Li4Br2IClF4 (Amm2) | PBEsol (remark: doubtful: two programs disagree under PBEsol) | calculated electronic band gap 0.97 eV
F5InSn (Immm) | PBEsol | V/N 20.3 A^3/atom
Hg5Se2Te4Zn (Cm), at 2 GPa | PBEsol | calculated electronic band gap 0.00 eV
ordered Ge0.25Si0.75O2 (Pmmm) | MS-B86bl | V/N 8.3 A^3/atom
Rh3SnSr2 (R-3m) | PET-OMat-S (machine-learned potential) | formation energy per atom -0.44 eV per atom
RbLiZnO2 (I-4m2) | PBEsol | formation energy per atom -1.57 eV per atom
ZrRhBi (F-43m) | PBEsol (remark: doubtful) | mean electronic dielectric constant ε_∞ 18.85 | static refractive index n(0) averaged over directions 4.341
CoInPdSc (F-43m) | r²SCAN | formation energy per atom -0.58 eV per atom